With harmonic transition-state theory on rev-vdW-DF2, we obtain for the reaction Ti(CH3)2Cp2* → Ti(cyclo[CCHCHCHCH])(CH3)2(Cp)* + H* on Al-terminated Al3Ti(110) precovered with 2.7 CH3CH(CH2)CH3 per nm² (1.87 nm² of surface per periodic cell) (remark: this method missed its lab check on clean surfaces' barriers; the barrier may be too high, as the path starts above the reactants' lowest state; may be too fast, as any rise to the separated fragments isn't counted) a log10(s_r) at 300 °C, with s_r the reactive sticking coefficient without blocking by the layer of -12.2. Calculations on the loss of one H atom from adsorbed CH₃OH to the Mo(110) surface, leaving CH₂OH* and H*, at a CH₂CHCH₂ precoverage of 2.7 per nm² (1.12 nm² of surface per periodic cell) with harmonic transition-state theory on r2SCAN+rVV10//rev-vdW-DF2 (remark: the same calculation in rev-vdW-DF2 missed its lab check on clean surfaces' barriers; any barrier to entering the layer is left out) yield a log10(s_r) at 300 °C, with s_r the reactive sticking coefficient without blocking by the layer of -3.4. Calculations on the reaction C2H2* → 2 CH* on Ir(111) precovered with 3.9 C per nm² (1.03 nm² cell) with harmonic transition-state theory on optB88-vdW//rev-vdW-DF2 (remark: the same calculation in rev-vdW-DF2 missed its lab check on clean surfaces' barriers; the search may have missed a lower arrangement of the layer; the barrier may be far too high, as the top wasn't joined to the reactant; any barrier to entering the layer is left out; no saddle, as the path falls straight to the products) yield a log10(s_r) at 300 °C, with s_r the reactive sticking coefficient without blocking by the layer of 0.0. With harmonic transition-state theory on optB88-vdW//rev-vdW-DF2, we obtain for the reaction Ru(dmbd)(CO)3* → Ru(CO)3* + dmbd* on Ru(0001) precovered with 1.3 dmbd per nm² (1.59 nm² cell, dmbd: 2,3-dimethylbutadiene) (remark: the same calculation in rev-vdW-DF2 missed its lab check on clean surfaces' barriers; a lower path may have been missed; only an estimate, as no saddle converged; may be too fast, as any rise to the separated fragments isn't counted) a log10(s_r) at 300 °C, with s_r the reactive sticking coefficient without blocking by the layer of 0.0. Calculations on the reaction H2* → 2 H* on Si-terminated tetragonal MoSi2(112) precovered with 16.9 Si per nm² (1.24 nm² of surface per periodic cell) with harmonic transition-state theory on optB88-vdW//rev-vdW-DF2 (remark: the same calculation in rev-vdW-DF2 missed its lab check on clean surfaces' barriers; the layer has a lower arrangement that the search missed; the surface itself rearranges; counts from the reactant's rearranged layer) yield a log10 of the reactive sticking coefficient at 300 °C of -7.8. Calculations on N₂H₄* → 2 NH₂* on Cl-precovered Rh(111) (6.0 Cl/nm²) (1.01 nm² of surface per periodic cell) with harmonic transition-state theory on r2SCAN+rVV10//rev-vdW-DF2 (remark: the same calculation in rev-vdW-DF2 missed its lab check on clean surfaces' barriers; the barrier may be too low, as DFT didn't follow the whole path; any barrier to entering the layer is left out; the slab's lower magnetic state isn't used) yield a log10(s_r) at 300 °C, with s_r the reactive sticking coefficient without blocking by the layer of 0.0. With harmonic transition-state theory on RPBE//rev-vdW-DF2, we obtain for the reaction TiCpCl3* → Ti(cyclo[CCHCHCHCH])Cl3* + H* on Si-terminated C54-TiSi2(111) precovered with 8.8 Cl per nm² (1.36 nm² of surface per periodic cell) (remark: the barrier may be too high, as the path starts above the reactants' lowest state; the surface itself rearranges; counts from the reactant's rearranged layer; the top may be too high, as its layer is in a higher form than the reactant's; the search may have missed a lower arrangement of the layer; may include a further rebuilding of the surface; may be too fast, as any rise to the separated fragments isn't counted) a log10(s_r) at 300 °C, with s_r the reactive sticking coefficient without blocking by the layer of -38.1. Calculations on the reaction SiFI3* → SiI3* + F* on Si-terminated PtSi(011) (axes b < a < c) with harmonic transition-state theory on r2SCAN+rVV10//rev-vdW-DF2 (remark: the same calculation in rev-vdW-DF2 missed its lab check on barriers; the path may rise further; only an estimate, as no saddle converged; further bonds break past the saddle) yield a log10 of the reactive sticking coefficient at 300 °C of -0.4. Calculations on the reaction Al(CH3)3* → Al(CH3)2* + CH3* on Al/Ni-terminated NiAl(110) precovered with 3.7 (Cp) per nm² (1.64 nm² of surface per periodic cell) with harmonic transition-state theory on RPBE//rev-vdW-DF2 (remark: the barrier may be too high, as the path starts above the reactants' lowest state; the saddle has no imaginary mode on a rigid slab; the saddle is mainly another motion than the bond's breaking; may be too fast, as any rise to the separated fragments isn't counted) yield a log10(s_r) at 300 °C, with s_r the reactive sticking coefficient without blocking by the layer of -24.9. With harmonic transition-state theory on optB88-vdW//rev-vdW-DF2, we obtain for SiH₃N(CH₃)₂* dissociation to SiH₂N(CH₃)₂* and H* on the Ni/Si-terminated NiSi(111) surface at a preadsorbed CH₂CHCH₂ coverage of 1.7 nm⁻² (1.16 nm² of surface per periodic cell) (remark: the same calculation in rev-vdW-DF2 missed its lab check on clean surfaces' barriers; may be too fast, as any rise to the separated fragments isn't counted) a log10(s_r) at 300 °C, with s_r the reactive sticking coefficient without blocking by the layer of 0.0. With harmonic transition-state theory on optB88-vdW//rev-vdW-DF2, we obtain for the elementary step Co(CO)₃(NO)* + * → Co(CO)₃* + NO* on Co(0001) (remark: the same calculation in rev-vdW-DF2 missed its lab check on barriers; it probably has a faster way to split) a log10 of the reactive sticking coefficient at 300 °C of 0.0. With harmonic transition-state theory on rev-vdW-DF2, we obtain for the reaction Al(CH3)3* → Al(CH3)2* + CH3* on Al-terminated θ-CuAl2(001) precovered with 2.2 hfac per nm² (1.83 nm² cell, hfac: hexafluoroacetylacetonate) (remark: this method missed its lab check on clean surfaces' barriers; the surface itself rearranges; counts from the reactant's rearranged layer; the search may have missed a lower arrangement of the layer; may be too fast, as any rise to the separated fragments isn't counted) a log10(s_r) at 300 °C, with s_r the reactive sticking coefficient without blocking by the layer of -7.2. Calculations on the reaction ScCl3* → ScCl2* + Cl* on Al/Sc-terminated Al3Sc(111) precovered with 16.4 Al per nm² (1.16 nm² cell) with harmonic transition-state theory on rev-vdW-DF2 (remark: this method missed its lab check on clean surfaces' barriers; the barrier may be too high, as the path starts above the reactants' lowest state; the surface itself rearranges; the layer rearranges into a lower form than its reference; may be too fast, as any rise to the separated fragments isn't counted) yield a log10 of the reactive sticking coefficient at 300 °C of 0.0. Calculations on AlClI₂* dissociation to AlI₂* + Cl* on the RhAl(110) surface exposing both Al and Rh with harmonic transition-state theory on r2SCAN+rVV10//rev-vdW-DF2 (remark: the same calculation in rev-vdW-DF2 missed its lab check on barriers; the saddle has no imaginary mode on a rigid slab) yield a log10 of the reactive sticking coefficient at 300 °C of 0.0. Calculations on the dissociation of adsorbed Al(C₂H₅)₃ into adsorbed Al(C₂H₅)₂ and C₂H₅ on Al-terminated RuAl(100) with 15.8 preadsorbed O atoms per nm² (1.07 nm² of surface per periodic cell) with harmonic transition-state theory on rev-vdW-DF2 (remark: this method missed its lab check on clean surfaces' barriers; the surface itself rearranges; may include a further rebuilding of the surface; may be too fast, as any rise to the separated fragments isn't counted) yield a log10(s_r) at 300 °C, with s_r the reactive sticking coefficient without blocking by the layer of 0.0. With harmonic transition-state theory on rev-vdW-DF2, we obtain for AlH(CH₃)F* dissociation to AlH(CH₃)* + F* on the IrAl(110) surface exposing both Al and Ir (remark: this method missed its lab check on barriers; the saddle has no imaginary mode on a rigid slab) a log10 of the reactive sticking coefficient at 300 °C of 0.0.